With r2SCAN ΔSCF, we obtain for an O atom (bonded to 4 Hf at 2.13 to 2.37 Å; 2.0 Å from the defect's centre; 4.5 Å into the monoclinic HfO2(010) from the electrode's outer plane) at an O vacancy (4.4 Å into the monoclinic HfO2(010) from the electrode's outer plane) in a stack of monoclinic HfO2(010) between TiN(001) electrodes with 7.5 more O per nm² (remark: atoms' shifts narrowly missed their lab check; one small model of the interface) a core-level O 1s binding-energy shift (relative to the same atom without the defect) of 0.74 eV.
With r2SCAN+rVV10//rev-vdW-DF2, we obtain for dissociation of adsorbed cyclo[CH₂CH₂CH₂CH₂CH] into cyclo[CH₂CH₂CH₂CHCH]* and H* on Ru(0001) (remark: not checked against measurements) a reaction energy (each species adsorbed separately) of -0.63 eV.
With HSE06 ΔSCF on r2SCAN+rVV10 geometries, we obtain for an O atom (in C2H4O2; bonded to H and C; accepting an H bond from O) of reacted acetic acid (inserted into a surface Ge-Si bond) on Si₀.₅Ge₀.₅(100) with Si–OH and Ge–H on every dimer, alternating sides along the dimer row (at a coverage of 0.82/nm²) (remark: one random arrangement of the alloy; other products may be lower) a core-level O 1s binding energy (from the vacuum level of the adsorbate-free surface, calibrated to one measured line) of 537.57 eV.
With r2SCAN on HSE06 geometries, we obtain for nitrogen on the oxygen site complexed with carbon on the aluminum site in corundum (aluminum oxide) (charge -1, spin 1/2, about C1 symmetry, nucleus: O with 1 C at 1.44 Å and 3 Al at 1.94 to 2.13 Å, 1.44 Å from the atom with the most spin) (remark: this charge is never the stable one) a quadrupole coupling eQVzz/h of ¹⁷O of -8.65 MHz and a net spin on the atom (in its Voronoi cell) of 0.053 electrons.